First-principles data

crystal	symmetry	case	method	remark	γ_surf [J/m^2]
Pb2SnSe3	Cmmm, No. 65	(010) surface, film thickness 9.1 Å	r²SCAN	-	0.28
MgCuAs	P3m1, No. 156	(11-20) surface, film thickness 4.1 Å	AM05	doubtful: it includes the strain energy of another functional's geometry	0.89